Computed values

| crystal | symmetry | system | functional | reciprocal of the direction-averaged inverse hole effective mass [m_0] |
|---|---|---|---|---|
| WMoTe4 | C2/m | 2D form, 1-layer | GGA-PBE | 0.546 |